Computed values

| Compound | Space group | Functional | Remark | Net moment [μB per atom] |
|---|---|---|---|---|
| SrErAl3SiO3N4 | P63mc, No. 186 | r2SCAN meta-GGA | 4f moments left out | 0.00 |